At the r2SCAN meta-GGA level, cubic BiNb6Ta in Pm-3 shows a nearest neighbours (Nb–Nb) of 2.55 Å, a nearest neighbours (Ta–Nb) of 2.95 Å and a nearest neighbours (Nb–Bi) of 3.00 Å.

At the r²SCAN+rVV10 level, rhombohedral MgTe8Ti4 in R-3m shows a magnetic moment of 0.2 μB/atom.